compound, system, functional, remark, Co 2p3/2 core-level binding energy relative to EF (calibrated against one experimental peak) [eV]
clean Co(0001) surface, "surface Co atom (bonded to 9 Co, and to Cl and Ti of the adsorbate; 0.1 Å above the adsorbate-free surface's top heavy atom; one of 2 alike) beside the adsorbed product of the step TiCl3* → TiCl2* + Cl* (earlier: TiCl4 dissociates at its bond to Cl), coverage 1.19 per nm²", RPBE ΔSCF on r2SCAN+rVV10 geometries, "its lab check passed, but had no case like this; its calibration, in a metal, may not carry over; the product may have lower forms; about the mean of a spin-split line", 778.15